Calculated properties

Task: estimate the DFT-PBEsol result for K3NbSe4 in I-43m.
Answer: density ρ 3.491 g/cc, average nearest-neighbor distance 2.723 angstrom, unit-cell edge length a 7.940 angstrom and mean K-site bond distance (CN = 4) 3.244 angstrom

Q: What does DFT (r2SCAN) give for Cu3Ni in Cmmm?
A: The density ρ is 9.305 g/cc, the average nearest-neighbor distance is 2.500 angstrom, the unit-cell edge length a is 5.034 angstrom, the length of lattice vector b is 7.022 angstrom, the unit-cell edge length c is 2.517 angstrom and the min. NN distance for Ni is 2.500 angstrom.

Task: estimate the DFT (r2SCAN) result for AuCa2Ga3 in Cm.
Answer: density ρ 6.373 g/cc, average nearest-neighbor distance 2.769 angstrom, unit-cell edge length a 10.60 angstrom, length of lattice vector b 4.444 angstrom, unit-cell edge length c 7.261 angstrom and β (conventional cell) 132.2 degrees

Q: What does DFT (r2SCAN) give for LiCdPS4 in I-4?
A: The density ρ is 2.804 g/cc, the average nearest-neighbor distance is 2.175 angstrom, the unit-cell edge length a is 6.004 angstrom, the unit-cell edge length c is 9.155 angstrom and the average first-shell bond length around the S site is 2.049 angstrom.

Task: estimate the DFT (r2SCAN) result for CoCu4FeTa2 in Cmmm.
Answer: density ρ 12.07 g/cc, average nearest-neighbor distance 2.494 angstrom, unit-cell edge length a 4.989 angstrom, length of lattice vector b 8.073 angstrom, unit-cell edge length c 4.992 angstrom and mean Cu-site bond distance (CN = 12) 2.619 angstrom

Task: estimate the r²SCAN+D3(BJ) result for ZnTe in P-3m1.
Answer: density ρ 5.698 g/cc, average nearest-neighbor distance 2.642 angstrom, unit-cell edge length a 4.267 angstrom and mean Zn-site bond distance (CN = 7) 2.843 angstrom
When ZnTe (zincblende, F-43m) is measured, the density is 5.6 g/cm³ (300 K).

Q: What does DFT (r2SCAN) give for ordered Hf0.75Zr0.25N in Cmmm?
A: The density ρ is 12.10 g/cc, the average nearest-neighbor distance is 2.253 angstrom, the unit-cell edge length a is 6.429 angstrom, the length of lattice vector b is 9.080 angstrom, the unit-cell edge length c is 3.210 angstrom and the mean Zr-site bond distance (CN = 6) is 2.306 angstrom.

Task: estimate the DFT (r2SCAN) result for dicobalt boride (Co2B) in C2/m.
Answer: density ρ 8.124 g/cc, average nearest-neighbor distance 1.966 angstrom, unit-cell edge length a 8.034 angstrom, length of lattice vector b 2.776 angstrom, unit-cell edge length c 5.758 angstrom and β (conventional cell) 125.0 degrees
In experiments on Co2B (tetragonal, I4/mcm), the density is 8.05 g/cm³.